According to DD-RSH-CAM, selenium incorporated on the titanium sublattice in cubic strontium titanium oxide (1 in 8) (remark: doubtful: the cell's symmetry or starting geometry may have kept it from a lower structure) has a calculated maximum gap around the Fermi energy of 2.463 eV and a calculated occupied-unoccupied gap of 2.463 eV. Experiment gives undoped SrTiO3 (Pm-3m) a band gap of 3.2 eV (298 K).

At the DD-r2SCANH level, a neutral lead-site vacancy in HPbSeBr (space group C2/m, #12) (24-atom cell) shows a calculated maximum gap around the Fermi energy of 3.026 eV and a calculated occupied-unoccupied gap of 3.026 eV.